First-principles data

According to DFT (r2SCAN), BaLaCu10 (Pmmm) has an average Bader volume of Ba of 23.6 Å³, an average Bader volume of La of 20.9 Å³ and an average Bader volume of Cu of 14.9 Å³.